Calculations on cesium thulium zinc telluride (CsTmZnTe$_{3}$) (Cmcm, orthorhombic) with revPBE+D3 (remark: 4f levels left out) yield a theoretical lowest direct bandgap of 1.37 eV.
With r2SCAN0, we obtain for B3 Cd4 O10 Y1 (Cm, monoclinic) a theoretical lowest direct bandgap of 5.09 eV.